Simulation summary

antiferroelectric orthorhombic HfPbO₃, lead-site aluminum (AlPb) (4-fold site), 1-in-8 replacement; DFT (PBEsol); lattice constant a 5.849 Å; lattice constant b 11.46 Å; lattice constant c 8.124 Å; mean distance from the doped site to its 4 nearest neighbours 1.832 Å; change in volume per atom -2.198 %
Bi₂Sb₄Se₆Te₃ (space group C2/m), isolated sheet, 2L; PBE+D3(BJ); cleavage energy 0.41 J/m²
BaSi, (100) film, about 7 Å thick, with Ca for the outermost Ba; DFT (PBEsol); work function 3.51 eV
β-Ga₂O₃(100) surface, t_film = 11.9 Å; vdW-DF2 (remark: doubtful: it includes the strain energy of another functional's geometry); surface energy 0.49 J/m²
Pd₃B (space group Pnma), boron-site carbon (CB), 25% C doping; DFT (r2SCAN); density of states within about 0.4 eV of the Fermi level 0.395 states/eV per atom
ZrCo₂Si₂(100) surface (space group I4/mmm), t_film = 3.7 Å; DFT (PBEsol); density of states within about 0.2 eV of the Fermi level 0.922 states/eV per atom
Th₃YP₇Cl (space group Pm), pair arrangement: intermediate; SevenNet-0 (machine-learned potential); interaction energy of the pair (negative for attraction) -0.130 eV
AgLi₃PCl(11-20) surface (space group R3m), t_film = 7.1 Å; HSE06@PBE; theoretical smallest direct gap 2.637 eV
SnZrSe₄(110) surface (space group Imma), t_film = 5.4 Å; RPBE; theoretical smallest direct gap 0.795 eV
V₃Hf(010) surface (space group Cmmm), t_film = 9.2 Å; DFT (PBEsol); theoretical band gap 0.00 eV
Mn₂Na₆C₂AsPO₁₄ (space group Pm); DFT (PBEsol); energy of formation -1.78 eV per atom
Zn2SSe (space group R3m), neutral Zn vacancy (next to 4 S), 32-atom cell; DFT (r2SCAN); mean outward shift of the defect site's first shell of neighbours 0.019 Å; largest shift of a host atom 0.085 Å
BaN₂ (space group C2/c), nitrogen-site carbon (CN), 1-in-16 replacement; MACE-MPA-0 (machine-learned potential); substitution energy 0.07 eV
In3Ga3As5Sb (space group Pm); DFT (PBE); mean distance from As to its 4 nearest neighbours 2.603 Å
W2MoN3 (space group Cm); DFT (PBEsol); density of states within about 0.2 eV of the Fermi level 0.522 states/eV per atom
Mg₃CdF₈ (space group C2/m), fluorine-site oxygen (OF) (site 3 of 3), 12.5% O doping; HSE06@PBE; theoretical gap between filled and empty levels 3.638 eV; net spin moment of the cell 1 μB; largest spin moment on one atom 0.517 μB